Ga2InLi3O6 in C2/m, (10-1)-oriented surface; r2SCAN+rVV10; surface energy σ 1.03 J m-2
L12 Pd3Sn in Pm-3m, (110) surface; r2SCAN meta-GGA; surface energy σ 1.50 J m-2
Al5LiSb4Te2 in C2, (001)-oriented surface; r2SCAN+rVV10; surface energy σ 0.72 J m-2
Ga7InMg4Te16 in P-4, (110)-oriented surface; r2SCAN meta-GGA; surface energy σ 0.41 J m-2
MoTiZr2Si2 in P-4m2, (110)-oriented surface; r2SCAN meta-GGA; surface energy σ 2.34 J m-2
NaSr3SiS3 in Pban, (001) surface; r2SCAN meta-GGA; surface energy σ 0.26 J m-2
PdBi in P63/mmc, (21-30) surface; r2SCAN+rVV10; surface energy σ 0.99 J m-2
Mo3CaSe4 in P-1, (001)-oriented surface; r2SCAN meta-GGA; surface energy σ 0.45 J m-2
Al16Zn8Li16Se39 in P1, (100)-oriented surface; r2SCAN+rVV10; surface energy σ 0.74 J m-2
YAgF4 in Cm, (201) surface; r2SCAN meta-GGA; surface energy σ 0.61 J m-2
SnNaP in R-3m, (01-12)-oriented surface; r2SCAN+rVV10; surface energy σ 0.72 J m-2
Au7Cu11Si2 in C2, (110)-oriented surface; r2SCAN meta-GGA; surface energy σ 1.31 J m-2
BaSiC3 in R-3m, (0001)-oriented surface; r2SCAN meta-GGA; surface energy σ 0.42 J m-2
Ni6La2BaB6C3 in I4/mmm, (112)-oriented surface, spin polarization neglected; r2SCAN meta-GGA; surface energy σ 1.15 J m-2
W2TaGe in P4/nmm, (001)-oriented surface; DFT (PBEsol); surface energy σ 1.06 J m-2
BiMgLi7 in P3m1, (10-10)-oriented surface; r2SCAN+rVV10; surface energy σ 0.61 J m-2
BiPd5RhMg5 in P4/nmm, (001)-oriented surface; r2SCAN meta-GGA; surface energy σ 0.46 J m-2
tetragonal diplatinum silicide, (112)-oriented surface; r2SCAN meta-GGA; surface energy σ 1.52 J m-2
TaP in I41md, (105) surface; r2SCAN meta-GGA; surface energy σ 2.57 J m-2
FePt in I41/amd, (101) surface; r2SCAN meta-GGA; surface energy σ 1.91 J m-2
Sc2YGe6SbTe12 in C2/m, (111)-oriented surface; r2SCAN+rVV10; surface energy σ 0.47 J m-2
TiMg6O8 in C2/m, (001)-oriented surface; r2SCAN meta-GGA (remark: may be polar); surface energy σ 3.37 J m-2
V3C in Cmcm, (010)-oriented surface; r2SCAN meta-GGA; surface energy σ 2.60 J m-2
Sr2Ga2Se5 in Pbca, (110) surface; r2SCAN+rVV10; surface energy σ 0.64 J m-2